crystal; symmetry; system; method; remark; result
Lu₂MnSe₄; I4₁/amd; Hf dopant on a Lu site (HfLu), 1 in every 8 substituted; r2SCAN; doubtful: the moment doesn't fit the electron count, so bands are partly filled on this k-mesh; "total magnetization of the cell 19.12 μ_B; highest spin magnetic moment among all atomic sites 4.448 μ_B"
YTiSi2O7; C2; H substituting for O (site 2 of 4), 14.3% H; HLE16; -; "total magnetization of the cell 2 μ_B; highest spin magnetic moment among all atomic sites 1.728 μ_B"
MgLa₂GeO₆; R3̄; As dopant on an O site (AsO), 1 in every 18 substituted; r2SCANh; doubtful; "total magnetization of the cell 0.500 μ_B; highest spin magnetic moment among all atomic sites 0.223 μ_B"
Cs₂ZnP₂Se₆; P1̄; Cl dopant on a Se site (ClSe) (site 1 of 6), 1 in every 24 substituted; PBEsol; -; "total magnetization of the cell 1 μ_B; highest spin magnetic moment among all atomic sites 0.197 μ_B"
TaS₂; R3̄m; Mn dopant on a Ta site (MnTa), 1 in every 8 substituted; TM; doubtful; total magnetization of the cell 4.117 μ_B
In₄ClI₃; Cmmm; Zn dopant on an In site (ZnIn) (next to 1 Cl and 5 I), 1 in every 16 substituted; r2SCAN; -; "total magnetization of the cell 1 μ_B; highest spin magnetic moment among all atomic sites 0.389 μ_B"
orthorhombic Bi₂SiO₅; Cmc2₁; Sb dopant on a Si site (SbSi), 1 in every 4 substituted; TASK; -; "total magnetization of the cell 0.996 μ_B; highest spin magnetic moment among all atomic sites 0.228 μ_B"
LiSnBr₃; P1̄; S dopant on a Br site (SBr) (next to 1 Li), 1 in every 18 substituted; r2SCAN; -; "total magnetization of the cell 1 μ_B; highest spin magnetic moment among all atomic sites 0.231 μ_B"